Simulation summary

According to r²SCAN, A15 Ti3Ir (under uniaxial strain of +1.5% in the [110] direction) has an E_strain of -1.974 meV atom⁻¹ and an axial stress under uniaxial loading (tensile positive) of 0.235 GPa.

At the SCAN level, Ta4Pt5 in I4/mmm, No. 139 shows a DOS near EF (about ±0.2 eV) of 0.934 states/eV per atom.